First-principles data

- Hf (P6₃/mmc, No. 194), dissolved Ti: RPBE on r2SCAN geometries (remark: the same calculation in r2SCAN missed its lab check on differences between solutes) equilibrium vacancy-mechanism diffusion activation energy Q, measured from its lowest-energy site 3.16 eV
- Al (Fm3̄m, No. 225), dissolved Ti: PBEsol on r2SCAN geometries (remark: the same calculation in r2SCAN missed its lab check on differences between solutes) equilibrium vacancy-mechanism diffusion activation energy Q, measured from its lowest-energy site 2.17 eV
- Zr (P6₃/mmc, No. 194), dissolved Hf: PBEsol on r2SCAN geometries (remark: the same calculation in r2SCAN missed its lab check on differences between solutes) equilibrium vacancy-mechanism diffusion activation energy Q, measured from its lowest-energy site 2.90 eV